Within LDA, Ga5As2Sb3 [R3m] is found to have a DOS near E_F (about ±0.4 eV) of 0.058 states/eV per atom.